Computed values

At the DFT (r2SCAN) level, Sr2Pd4Sn3Bi in P-4m2 shows a states at Fermi level with spin-orbit coupling of 0.47 per eV per atom.